First-principles data

At the r2SCAN level, neutral antisite Ca on the Sr sublattice in SrCa2Ga2 (space group P4/mbm, tetragonal) (30-atom supercell, referenced to the pure elements) shows an E_form of -0.18 eV.
According to r2SCAN+rVV10, the (110) surface of TiWCr2N2 (space group P4mm) (6.2 Å film) has a near-Fermi-level density of states (DOS, window half-width ≈ 0.2 eV) of 0.560 states/eV per atom.